Calculated properties

At the GGA-PBEsol level, the (11-20) face of rhombohedral ordered PbTe0.5S0.5 (R-3m, rhombohedral) (6.5 Å thin film) shows an E_surf of 0.55 J m-2. At the r2SCAN+D3(BJ)-ATM level, rhombohedral AgAlSSe (R3m, rhombohedral) (at a (0001) biaxial strain of +3%, indices referred to the ordered structure's axes) shows a calculated occupied-unoccupied gap of 0.000 eV. According to AM05, an O substitutional on C in Hf2CSn MAX phase (on 1 of 8 sublattice sites) has a D(E) averaged from about 0.4 eV below to about 0.4 eV above EF of 0.349 states/eV per atom. According to GGA-PBEsol, an As substitutional on Te (site 6 of 6) in trigonal MgCd3Zn2Te6 (P3m1, trigonal) (on 1 of 18 sublattice sites) has a calculated widest DOS gap near the Fermi level EF of 0.826 eV and a calculated occupied-unoccupied gap of 0.000 eV. According to GGA-PBE, the (11-20) face of rhombohedral RuNiSi4 (R-3m, rhombohedral) (5.8 Å thin film) (remark: doubtful: it includes the strain energy of another functional's geometry) has an E_surf of 1.32 J m-2. At the DFT-LDA level, a sheet of VPt3Se8 (P-3m1) (1 layer) shows a work function Φ of 5.62 eV. At the PBE+D3(BJ) level, a Te substitutional on Se (site 2 of 3) in trigonal ordered GaSe0.75S0.25 (P3m1, trigonal) (on 1 of 12 sublattice sites) shows an energy of substitution of 0.71 eV. At the GGA-PBEsol level, a P substitutional on S in a sheet of tantalum disulfide (on 1 of 24 sublattice sites) shows a work function Φ of 5.15 eV. According to GGA-PBEsol, the (100) face of ε-Au3In (4.7 Å thin film) has a mean nearest-neighbour distance of 2.904 Å, a slab thickness between the outermost nuclei of 2.498 Å and a shortest interatomic distance of 2.865 Å. At the r²SCAN level, a film, in (10-11) orientation, of titanium monoxide (thickness ~7 Å, S replacing the outermost O atoms) shows a D(E) averaged from about 0.2 eV below to about 0.2 eV above EF of 0.614 states/eV per atom. At the SevenNet-0 (machine-learned potential) level, trigonal InAlPSb (P3m1, trigonal) shows an average volume per atom of 27.4 Å³/atom. At the GGA-PBE level, MgV2O6 (C2/m) shows a calculated Eg^dir of 2.701 eV.